Simulation summary

Calculations on PtAl35N36 (P3m1) with r2SCAN yield a formation energy from the elements of -1.52 eV per atom.
Calculations on Ba4InTaO8 (Cmmm) with r2SCAN yield a formation energy from the elements of -2.96 eV per atom.
With r2SCAN+rVV10, we obtain for BaGa2Se4 (Cccm) a formation energy from the elements of -1.27 eV per atom.
With r2SCAN, we obtain for PbLa2O2 (I4/mmm) a formation energy from the elements of -2.76 eV per atom.
Calculations on NaAg3HfS4 (P-43m) with r2SCAN yield a formation energy from the elements of -0.88 eV per atom.
With r2SCAN, we obtain for BiSb2Te3 (P-3m1) a formation energy from the elements of -0.11 eV per atom.
Calculations on Mo2NiP (P2_1/m) with r2SCAN yield a formation energy from the elements of -0.27 eV per atom.
With rev-vdW-DF2, we obtain for ZrTe3 (P2_1/m) a formation energy from the elements of -0.72 eV per atom.
Calculations on alumotantite (AlTaO4) with r2SCAN yield a formation energy from the elements of -3.22 eV per atom.
With r2SCAN, we obtain for Sr3Ni2In3 (C2/m) a formation energy from the elements of -0.38 eV per atom.
With r2SCAN+rVV10, we obtain for Ca15PbBi32O64 (C2/m) a formation energy from the elements of -1.85 eV per atom.
Calculations on Cu2CdGeTe2Se2 (Fmm2) with r2SCAN yield a formation energy from the elements of -0.30 eV per atom.
Calculations on PtSi15B8P8 (C2) with r2SCAN yield a formation energy from the elements of -0.17 eV per atom.
Calculations on BiAlTeCl4 (I-4) with r2SCAN yield a formation energy from the elements of -1.32 eV per atom.
With r2SCAN+rVV10, we obtain for ScAlCO (P6_3mc) a formation energy from the elements of -1.97 eV per atom.
With HSE06+D3, we obtain for AgIn3As2Se2 (P-4m2) a formation energy from the elements of -0.38 eV per atom.
Calculations on Cs2ZnSnTe4 (I-42m) with r2SCAN+rVV10 yield a formation energy from the elements of -0.80 eV per atom.
With r2SCAN, we obtain for SrPdTl2 (Cmcm) a formation energy from the elements of -0.49 eV per atom.
With r2SCAN+rVV10, we obtain for LaCuI (C2/m) a formation energy from the elements of -0.92 eV per atom.
Calculations on Pd13Ge2 (P-1) with r2SCAN yield a formation energy from the elements of -0.22 eV per atom.
With r2SCAN, we obtain for MgCdZn2S4 (I-42m) a formation energy from the elements of -1.09 eV per atom.
With r2SCAN+rVV10, we obtain for BaPtSi (P2_13) a formation energy from the elements of -1.07 eV per atom.
Calculations on Sc3O3(AsO4) (R3m) with HSE06 yield a formation energy from the elements of -2.95 eV per atom.
With r2SCAN, we obtain for NaSrBr3 (Cmcm) a formation energy from the elements of -2.17 eV per atom.